Simulation summary

Ta₂NbPO₁₀ in Pmm2 by DFT-PBE (remark: doubtful: it includes the strain energy of another functional's geometry) -> ΔH_f -2.32 eV/atom
Lu₂GaAlO₆ in Cm by PBEsol+D3 (remark: doubtful: it includes the strain energy of another functional's geometry) -> ΔH_f -2.94 eV/atom
Sc2YN3 in P-3m1 by DFT-PBEsol (remark: doubtful: it includes the strain energy of another functional's geometry) -> ΔH_f -1.97 eV/atom
ScGeSbTe₄ in R3m by DFT (LDA) (remark: doubtful: it includes the strain energy of another functional's geometry) -> ΔH_f -0.49 eV/atom
CaHfCd₄Sb₄ in P2/m by MACE-MPA-0 (machine-learned potential) (remark: doubtful: it relaxed to a cell whose proportions differ from the given one's by over 8%) -> ΔH_f -0.22 eV/atom
ordered GeS₀.₂₅Se₀.₇₅ in P4/mmm by PET-OMAD-S (machine-learned potential) -> ΔH_f -0.24 eV/atom
FeCSe₃ in R-3c by DFT-PBE (remark: doubtful: it includes the strain energy of another functional's geometry) -> ΔH_f 0.38 eV/atom
SrBaRu₂O₆ in Fm-3m by DFT-PBE -> ΔH_f -1.74 eV/atom
BN in P-6m2 by DFT (LDA) -> ΔH_f -1.51 eV/atom [lab value: BN (phase not stated): formation enthalpy = -251 kJ/mol (298 K, fluorine bomb calorimetry)]
2H-copper(I) gallium oxide by DFT-PBEsol -> ΔH_f -1.41 eV/atom
ilmenite sodium metaniobate by DFT-PBE -> ΔH_f -2.53 eV/atom [lab value: NaNbO3 (Pbcm): formation enthalpy = -1315.9 kJ/mol (298 K)]
Bi₅SbSe₄Te₅ in Cm by SevenNet-l3i5+D3(BJ) (machine-learned potential) -> ΔH_f -0.29 eV/atom
Sc₅Al₂N₇ in C2/m by DFT-PBEsol -> ΔH_f -1.82 eV/atom
BiSbSeTe₂ in C2/m by PBE+D3(BJ) -> ΔH_f -0.25 eV/atom
La₂FeAlO₆ in P4/mmm by DFT-PBE (remark: doubtful: it includes the strain energy of another functional's geometry) -> ΔH_f -2.82 eV/atom
Sr2BiTaO6 in I4/m by DFT-PBE -> ΔH_f -2.53 eV/atom